| compound | case | theory | remark | result |
|---|---|---|---|---|
| freestanding HfO2 membrane with (011) faces and 8 cation layers, derived from the polar oIII polymorph (Pca2_1) | polar axis [001], adsorbed species: OH⁻ (positive face) and H⁺ (negative face), 2 each per 37 Å² | r2SCAN+rVV10 | not checked against measurements; it may have no barrier to the lower form; only metastable | average M–O_2c bond length on the negative polar face 2.03 Å; average net Bader charge of O with 2 cation neighbors at the P− surface -1.29 e; average M–O_3c bond length on the negative polar face 2.14 Å; average net Bader charge of O with 3 cation neighbors at the P− surface -1.33 e; average M–(μ_2-OH) bond length at the P− surface 2.21 Å; mean Bader charge on OH bonded to 2 cations at the negative polar face -0.71 e |
| a free-standing (101) film of 5 cation layers cut from non-polar orthorhombic (Pbcn) Hf0.5Zr0.5O2 | indexed on a 4.9 × 5.7 × 5.2 Å cell, Hf and Zr in alternate planes, bare | r2SCAN+rVV10 | not checked against measurements; it may have no barrier to the lower form; only metastable | mean d(M–O_2c) on the lower-E_vac face 2.01 Å; average Bader charge of O bonded to 2 cations at the surface with the lower vacuum level -1.25 e; mean d(M–O_3c) on the lower-E_vac face 2.16 Å; average Bader charge of O bonded to 3 cations at the surface with the lower vacuum level -1.35 e |